Sc4AlN5 in I4/m, #87 by MACE-MPA-0 (machine-learned potential) => cell volume per atom 10.9 A^3/atom
Ga2SeS in R3m, #160 by SevenNet-l3i5+D3(BJ) (machine-learned potential) => heat of formation -0.63 eV atom⁻¹